With r2SCAN on r2SCAN+rVV10 geometries, we obtain for a surface Ir atom (bonded to 9 Ir, and to Cl of the adsorbate; 1.2 Å below the adsorbate-free surface's top heavy atom) beside intact adsorbed GaCl3 on Ir(111), with a quarter layer of O in fcc hollows (2×2) (coverage 0.98 per nm²) (remark: at best metastable, as a reacted form is lower) an Ir Bader charge (ground state) of 0.07 e and a QTAIM charge of Ir in the presence of the core hole, including the hole's charge of -0.09 e.